At the r²SCAN with HSE06 band edges level, O on As's site in CdSiAsP (Cc) shows a zero phonon line (hole capture at charge -1) of 1.02 eV, a relaxation energy (hole capture at charge -1) of 0.55 eV, a mean phonon energy (hole capture at charge -1) of 23 meV, a lower bound on the Huang Rhys factor (hole capture at charge -1) of 23.9, a classical barrier to nonradiative capture (hole capture at charge -1) of 0.10 eV and an emission peak if radiative (hole capture at charge -1) of 0.48 eV.